H2LiN2W (space group P3m1, trigonal) by vdW-DF3-opt2 → magnetization M 0.00 Bohr magnetons per atom
Li2RhN (space group P-3m1) by DFT (r2SCAN) → magnetization M 0.00 Bohr magnetons per atom
AgICl4 (space group Ibam) by r2SCAN+D4 → magnetization M 0.00 Bohr magnetons per atom
BaPb3Se4 (space group Pm-3m, cubic) by r2SCAN+rVV10 → magnetization M 0.00 Bohr magnetons per atom
CaLaNaTe3 (space group Imm2, orthorhombic) by DFT (r2SCAN) → magnetization M 0.00 Bohr magnetons per atom
LuPd2Zn (space group Fm-3m, cubic) by DFT (r2SCAN) → magnetization M 0.00 Bohr magnetons per atom
Br6HfInLi (space group R3, rhombohedral) by DFT (r2SCAN) → magnetization M 0.00 Bohr magnetons per atom
Be2DyPd3 (space group P6/mmm, hexagonal) by DFT (r2SCAN) (remark: 4f moments left out) → magnetization M 0.00 Bohr magnetons per atom
N2NaNi2Sr (space group Pmmm, orthorhombic) by DFT (r2SCAN) → magnetization M 0.00 Bohr magnetons per atom
Li4MoO5 (space group I4, tetragonal) by r2SCAN+rVV10 → magnetization M 0.00 Bohr magnetons per atom
CrI6Li2 (space group C2/m, monoclinic) by r2SCAN+rVV10 (remark: the magnetic order is undecided) → magnetization M 0.00 Bohr magnetons per atom
Cs2FNO3 (space group Cm, monoclinic) by DFT (r2SCAN) → magnetization M 0.00 Bohr magnetons per atom
NiSb2 (space group Pnnm, orthorhombic) by DFT (r2SCAN) → magnetization M 0.00 Bohr magnetons per atom
LiNSn (space group P63mc, hexagonal) by r2SCAN+rVV10 → magnetization M 0.00 Bohr magnetons per atom
Li4Na2S3 (space group I4/mmm, tetragonal) by r2SCAN+rVV10 → magnetization M 0.00 Bohr magnetons per atom
Pd2FeSn (space group Fm-3m) by DFT (r2SCAN) (remark: the magnetic order is undecided) → magnetization M 0.85 Bohr magnetons per atom